We ran DFT (r2SCAN) on a near-interface Si dangling-bond defect backed by one Si and two O in SiO₂ on Si(110) (1.4 Å into the amorphous SiO2 from interface 1, total charge 0, reaction: Si-H + NH3 → Si-NH2 + H2) (remark: one path at one site in one model; an end point may not be fully relaxed; not checked against measurements) and found that its product-state energy referenced to the isolated neutral passivated defect and gaseous NH₃ is -0.39 eV.